Within r²SCAN, YBi2O4Cl [P4/mmm, no. 123] is found to have an ε∞ (r2SCAN) of 5.13.
Within r²SCAN, gallium(III) arsenate (GaAsO4) [Cmmm, no. 65] is found to have an ε∞ (r2SCAN) of 4.16.
LiAl2PS2 [Cmc2_1, no. 36] was studied in r²SCAN, where its ε∞ (r2SCAN) equals 4.89.
Within r²SCAN, IrAlSi [Aea2] is found to have an ε∞ (r2SCAN) of 17.97.